DFT results

Crystal & Symmetry & Method & Result \\
\hline
RbK2ReO4 & I-4 & DFT-PBEsol & minimum optical phonon frequency ω_min at the Γ point (imaginary modes negative) 74.25 cm⁻¹; ⟨ε_∞⟩ 3.163; isotropically averaged refractive index n(λ → ∞) 1.779; birefringence n_∥ − n_⊥ relative to the optic axis -0.061 \\
Cu2CdGeSe3Te & Cm & DFT-r2SCAN & minimum optical phonon frequency ω_min at the Γ point (imaginary modes negative) 45.57 cm⁻¹ \\